Calculated properties

near-interfacial V_O with a neighboring 2 O → 2 N substitution in the a-SiO$_2$/a-InGaZnO$_4$ stack (model 2), 0.5 Å from interface 1 on the amorphous InGaZnO$_4$ side by HSE06 hybrid DFT (remark: one site in one model; includes a wider rearrangement of the stack; a lower structure may be missing; not checked against measurements) -> passivation reaction energy (negative if exothermic) exchanging atoms with N2 molecules and O2 molecules (Fermi level at mid-gap of amorphous InGaZnO4) 9.20 eV